DFT-HSE06 predicts that a Pb substitutional on Zr in ordered Hf$_{0.5}$Zr$_{0.5}$O$_{2}$ [P2$_{1}$] (ordered phase of the alloy) (remark: this charge state isn't settled) has a distance from the Pb atom to its nearest neighbour, O (charge +2) of 2.06 Å, a displacement of the Pb atom from the lattice site (charge +2) of 0.14 Å, a distance from the Pb atom to its nearest neighbour, O (charge 0) of 2.08 Å, a displacement of the Pb atom from the lattice site (charge 0) of 0.05 Å, a distance from the Pb atom to its nearest neighbour, O (charge -2) of 2.25 Å and a displacement of the Pb atom from the lattice site (charge -2) of 0.12 Å.